Calculated properties

Al(NH<sub>2</sub>)<sub>2</sub>(NH<sub>3</sub>)-NHAl(NH<sub>2</sub>)<sub>2</sub>(NH<sub>3</sub>)(aq), before reaction begins at the bond denoted by the dash; B3LYP-D4/C-PCM; length of the Al–N bond to the leaving group: 1.919 Å
TS1 structure on the aqueous-phase pathway for Al–N scission of AlF<sub>2</sub>(H<sub>2</sub>O)-NHAl(OH)<sub>2</sub>(H<sub>2</sub>O) (a molecular model of AlN) by the HF<sub>2</sub>⁻ anion, 3 further explicit waters, etchant at 1 mol/L, a path on which the metal first binds the new group; at this point: Al-F forms; B3LYP-D4/C-PCM; length of the Al–N bond to the leaving group: 1.888 Å; magnitude of the imaginary frequency ν‡: 112 cm⁻¹; length of the forming Al–F bond: 2.645 Å; angle between the forming bond and the leaving-group bond: 77 °
the second transition state in the aqueous cleavage of the Al-N bond of AlCl2(H2O)-NH2 (a cluster model of AlN) by H3PO4, 3 further explicit waters, etchant at 1 mol/L, a path on which the metal first binds the new group; at this point: 3 H transfers; B3LYP-D4/C-PCM; length of the Al–N bond to the leaving group: 2.003 Å; magnitude of the imaginary frequency ν‡: 612 cm⁻¹